{"formula": "rhombohedral Cs2F6KNp", "sg": "R-3m, No. 166", "xc": "r²SCAN", "electron DOS mass mde [m_0]": 0.32, "conduction-band effective DOS at 300 K [cm⁻³]": 4.6e+18, "CB1–CB2 separation within the CBM spin channel [eV]": 0.57, "separation between the spin-up and spin-down conduction band minima [eV]": 0.12, "mdh* [m_0]": 34, "300 K effective density of valence-band states NV [cm⁻³]": 5.1e+21}
{"formula": "orthorhombic Co7Ir3", "sg": "Amm2, No. 38", "xc": "r²SCAN", "shear modulus of elasticity [GPa]": 111, "Young's modulus [GPa]": 284, "Poisson ratio": 0.28, "ρ_calc [g/cm³]": 13.6, "bulk modulus B [GPa]": 214, "AU": 1.1}
{"formula": "trigonal Cu2KP2Th", "sg": "P-3m1, No. 164", "xc": "r²SCAN", "imaginary part of the dielectric constant due to interband transitions at 0.5 eV": 0.00, "imaginary part of the dielectric constant due to interband transitions at 0.75 eV": 0.41, "imaginary part of the dielectric constant due to interband transitions at 1 eV": 4.5, "imaginary part of the dielectric constant due to interband transitions at 1.25 eV": 5.4, "imaginary part of the dielectric constant due to interband transitions at 1.5 eV": 11, "imaginary part of the dielectric constant due to interband transitions at 2 eV": 8.1}
{"formula": "Heusler Co2ScSn", "xc": "r²SCAN", "remark": "metallic, and in good metals electrons carry most of the heat", "Pugh ratio (K/G)": 1.45, "compressional wave velocity [km s⁻¹]": 5.59, "shear-wave speed cs [km s⁻¹]": 3.35, "mean sound velocity vm [km s⁻¹]": 3.71, "Debye temperature [K]": 447, "κL,min [W m⁻¹ K⁻¹]": 1.1}